Task: estimate the DFT-r2SCAN result for cuprite dicopper oxide ((111) plane strained biaxially by -1.5%).
Answer: lattice constant a 4.254 Å, density 6.181 g/cm³, mean distance to the nearest neighbour 1.842 Å, shortest distance from Cu to its first shell of neighbours 1.842 Å, longest distance from Cu to its first shell of neighbours 1.846 Å and strain normal to the (111) plane 2.699 %
In the lab, unstrained Cu2O (Pn-3m) shows a density of 6 g/cm³ (293 to 298 K). In the lab, unstrained Cu2O (cubic, Pn-3m) shows a = 4.269 Å.

Task: estimate the r²SCAN+rVV10 result for molybdenum(IV) telluride (MoTe2) [P-6m2] ((0001) plane strained biaxially by +2%).
Answer: lattice constant a 3.612 Å, lattice constant c 7.781 Å, density 6.633 g/cm³, mean distance to the nearest neighbour 2.737 Å, shortest distance from Mo to its first shell of neighbours 2.737 Å and longest distance from Mo to its first shell of neighbours 2.737 Å
Measurements on unstrained MoTe2 (hexagonal, P63/mmc) find a density of 7.7 g/cm³ (298 K).